DD-r2SCAN predicts that Al_C in 4H-silicon carbide (h configuration on the C sublattice, M(q = +1) = 2 μ_B, M(q = 0) = 1 μ_B) (remark: the same atoms are lower as another defect; the spin is unsure) has a ΔQ (+1/0) of 0.84 amu^½ Å and a maximum atomic displacement between charge states +1 and 0 of 0.07 angstrom.